DFT results

crystal & space group & case & theory & remark & result \\
\hline
B4 zinc oxide & - & lithium-nitrogen pair (Li$_{Zn}$–N$_{O}$), charge -1, spin 1/2, about C3v symmetry, nucleus: Zn with 1 N at 1.93 Å and 3 O at 1.98 to 2.02 Å, 1.93 Å from the atom with the most spin, mean of 3 alike & DFT-HSE06 & - & quadrupole coupling constant of ⁶⁷Zn -18.9 MHz; η$_{EFG}$ 0.85; atomic spin population (Voronoi partitioning) 0.012 electrons; PAW-sphere s spin population of the atom -0.006 electrons; atomic p spin population ρ$_p$ (PAW sphere) -0.003 electrons; d-orbital spin population in the atom's PAW sphere 0.019 electrons \\
alpha-Al2O3 & R-3c & Y on Al's site next to Zn on Al's site, charge 0, spin 1/2, about C1 symmetry, nucleus: Zn with 5 O at 1.90 to 2.24 Å, part of the defect, 2.42 Å from the atom with the most spin & r2SCAN on HSE06 geometries & - & quadrupole coupling constant of ⁶⁷Zn 23.5 MHz; atomic spin population (Voronoi partitioning) 0.032 electrons \\
bixbyite In2O3 & Ia-3 & Ga on In's site next to Zn on In's site, charge 0, spin 1/2, on the In site with 6 O at a mean 2.18 Å and the In site with 6 O at a mean 2.19 Å, about C1 symmetry, nucleus: Zn with 5 O at 2.00 to 2.30 Å, part of the defect, 2.66 Å from the atom with the most spin & DFT-HSE06 & a lower, rearranged state exists & quadrupole coupling constant of ⁶⁷Zn -17.1 MHz; η$_{EFG}$ 0.78; atomic spin population (Voronoi partitioning) 0.001 electrons; PAW-sphere s spin population of the atom -0.004 electrons; atomic p spin population ρ$_p$ (PAW sphere) -0.004 electrons; d-orbital spin population in the atom's PAW sphere 0.010 electrons \\
rutile tin dioxide & P4$_2$/mnm & zinc substitutional on tin (Zn$_{Sn}$), charge -1, spin 1/2, about Cs symmetry, nucleus: Zn with 6 O at 2.01 to 2.28 Å, part of the defect, 2.28 Å from the atom with the most spin & PBEsol on HSE06 geometries & - & quadrupole coupling constant of ⁶⁷Zn 8.60 MHz; atomic spin population (Voronoi partitioning) -0.004 electrons \\